Calculated properties

We ran r2SCAN on the Σ21 (4-21)[11-2] symmetric tilt grain boundary in bcc Ta and found that its nearest-neighbor Ta-Ta distance (shortest) is 2.57 angstrom.